DFT results

Compound  Case  Method  Result
neutral Kr atom interacting with a neutral Cd atom in vacuum  lowest-lying electronic state obtained  scalar-relativistic r²SCAN  HOMO energy at 1.3 Å -3.60 eV; HOMO energy at 1.4 Å -3.64 eV; HOMO energy at 1.5 Å -3.69 eV; HOMO energy at 1.6 Å -3.76 eV; HOMO energy at 1.8 Å -3.95 eV; HOMO energy at 2 Å -4.19 eV
an isolated pair of neutral Ne and P atoms  lowest electronic state found  scalar-relativistic r²SCAN  HOMO energy at 0.35 Å -4.50 eV; HOMO energy at 0.4 Å -4.51 eV; HOMO energy at 0.45 Å -4.51 eV; HOMO energy at 0.5 Å -4.57 eV; HOMO energy at 0.6 Å -4.93 eV; HOMO energy at 0.7 Å -3.91 eV
neutral Fe atom interacting with a neutral Sn atom in vacuum  lowest-lying electronic state obtained  scalar-relativistic r²SCAN  HOMO energy at 0.7 Å -4.19 eV; HOMO energy at 0.8 Å -5.08 eV; HOMO energy at 0.9 Å -5.58 eV; HOMO energy at 1 Å -5.11 eV; HOMO energy at 1.1 Å -4.88 eV; HOMO energy at 1.2 Å -4.29 eV
an isolated pair of neutral Na and Nb atoms  lowest electronic state found  scalar-relativistic r²SCAN  HOMO energy at 1.1 Å -3.34 eV; HOMO energy at 1.2 Å -3.81 eV; HOMO energy at 1.3 Å -3.89 eV; HOMO energy at 1.4 Å -3.76 eV; HOMO energy at 1.5 Å -3.67 eV; HOMO energy at 1.6 Å -3.61 eV
neutral F atom interacting with a neutral Kr atom in vacuum  lowest-lying electronic state obtained  scalar-relativistic r²SCAN  HOMO energy at 0.15 Å -4.49 eV; HOMO energy at 0.2 Å -4.44 eV; HOMO energy at 0.25 Å -3.76 eV; HOMO energy at 0.3 Å -3.76 eV; HOMO energy at 0.35 Å -3.91 eV; HOMO energy at 0.4 Å -4.25 eV
neutral Zn atom interacting with a neutral Bi atom in vacuum  lowest-lying electronic state obtained  scalar-relativistic r²SCAN  HOMO energy at 2.4 Å -4.29 eV; HOMO energy at 2.6 Å -4.46 eV; HOMO energy at 2.8 Å -4.62 eV
neutral N atom interacting with a neutral Tc atom in vacuum  lowest-lying electronic state obtained  scalar-relativistic r²SCAN  HOMO energy at 0.45 Å -4.36 eV; HOMO energy at 0.5 Å -4.17 eV; HOMO energy at 0.6 Å -3.76 eV; HOMO energy at 0.7 Å -3.14 eV; HOMO energy at 0.8 Å -2.38 eV; HOMO energy at 0.9 Å -2.12 eV
neutral Al atom interacting with a neutral Kr atom in vacuum  lowest-lying electronic state obtained  scalar-relativistic r²SCAN  HOMO energy at 0.2 Å -4.32 eV; HOMO energy at 0.25 Å -4.27 eV; HOMO energy at 0.3 Å -3.76 eV; HOMO energy at 0.35 Å -4.15 eV; HOMO energy at 0.4 Å -3.33 eV; HOMO energy at 0.45 Å -2.70 eV